DFT (PBE) gives the (11-20) surface of TiTaAlC (space group P63mc) (6.1 Å film) a near-Fermi-level density of states (DOS, window half-width ≈ 0.2 eV) of 0.688 states/eV per atom.

DFT (PBE) gives tetragonal Fe₂NiGaN (space group P4/mmm) a near-Fermi-level density of states (DOS, window half-width ≈ 0.4 eV) of 0.726 states/eV per atom, a spin polarization near the Fermi level of -39.13 % and a maximum local spin moment of 1.824 μ_B.

DFT (LDA) predicts that trigonal SiSSe (space group P3m1) has a calculated min. direct gap of 1.347 eV.

HSE06@PBE predicts that a (100) slab of tetragonal GaAl₂P₃ (space group I4̄m2) (film thickness 3.9 Å) has an ionisation energy of 6.38 eV.

DFT (PBEsol) gives monoclinic BaBiO₃ (space group C2/m) a near-Fermi-level density of states (DOS, window half-width ≈ 0.4 eV) of 0.085 states/eV per atom.

PBE+D3(BJ) gives a (110) slab of tetragonal Sr₂SeS (space group P4/mmm) (film thickness 9.3 Å) an ionisation energy of 4.51 eV.

DFT (LDA) gives MnCrFe8B4Si2 (space group I4/m) a calculated VBM–CBM gap of 0.00 eV.

AM05 predicts that a (001) slab of monoclinic AgAsO₂ (space group C2) (film thickness 18.9 Å) has an E_vac − E_CBM of 2.75 eV.

rVV10 gives a neutral vacancy on the Ga sublattice (3-fold site) in rhombohedral Ga₂CS (space group R3m) (calculated in a cell of 28 atoms) (remark: doubtful) a M_tot per cell of 1.006 μ_B.

DFT (r2SCAN) predicts that Cd substituting for Al in RuCuAl (space group F-43m) (1 in 8) has a lattice constant a of 5.659 angstrom, a ⟨dNN⟩ (dopant site, 4-fold coordination) of 2.503 angstrom and a volumetric strain based on volume per atom of 1.593 %.

DFT (r2SCAN) predicts that a (001) slab of cubic CsO₄Cl (film thickness 4.0 Å) has an ionisation energy of 7.22 eV.

DFT (LDA) predicts that monoclinic Si₂GeN₄ (space group P2₁/m) (remark: doubtful: it includes the strain energy of another functional's geometry) has a ΔHf of -1.22 eV per atom.

BLYP predicts that a neutral Ir-on-Mn antisite in half-Heusler IrMnSb (space group F-43m) (24-atom cell, from the pure elements) (remark: doubtful: it includes the strain energy of another functional's geometry) has an E_form of 1.26 eV.

DFT (r2SCAN) gives a (100) slab of orthorhombic Ag₂NiSn (space group Pmn2₁) (film thickness 4.6 Å) (remark: doubtful: it includes the strain energy of another functional's geometry) a surface energy of 0.77 J/m2.

PET-OMat-S (machine-learned potential) gives tetragonal MnFe₂Co (space group P4mm) a minimum optical phonon frequency ω_min at the Γ point (imaginary modes negative) of 196.7 cm^-1.

DFT (PBE) gives rhombohedral HfTaO₄ (space group R3̄m) a near-Fermi-level density of states (DOS, window half-width ≈ 0.2 eV) of 0.881 states/eV per atom.

PET-MAD-S 1.6 (machine-learned potential) predicts that the (101) surface of Cu2Al3 (space group I4/mmm) (5.4 Å film) has a surface energy of 1.31 J/m2.

DFT (PBEsol) gives the (100) surface of ZrSiO4 (space group I-4m2) (3.7 Å film) a calculated min. direct gap of 4.072 eV.

DFT (PBEsol) predicts that a (001) slab of cubic Ti (space group Fm3̄m) (film thickness 8.1 Å) has a near-Fermi-level density of states (DOS, window half-width ≈ 0.2 eV) of 1.800 states/eV per atom.

SCAN gives a (010) slab of orthorhombic Ga₃PAs₂ (space group Imm2) (film thickness 5.9 Å) (remark: doubtful: it includes the strain energy of another functional's geometry) a surface energy of 0.78 J/m2.

DFT (PBE) predicts that trigonal TiMoC (space group P3m1) (remark: without LO-TO splitting) has a highest Γ-point phonon frequency of 650 cm^-1.

DFT (PBE) gives a (010) slab of orthorhombic Pb₃HgSeTe₃ (space group Amm2) (film thickness 6.1 Å) an E_vac − E_CBM of 3.67 eV.

DFT (PBE) gives tetragonal KLiHfN₂ (space group P4̄m2) a maximum phonon frequency at Γ (simulation cell) of 750.8 cm^-1.

rev-vdW-DF2 predicts that a neutral W-on-S antisite (site 1 of 3) in trigonal W₂S₃Se (space group P3m1) (calculated in a cell of 24 atoms) has an average nearest-neighbor outward relaxation at the defect site of -0.090 angstrom and a max. displacement of host atoms of 0.104 angstrom.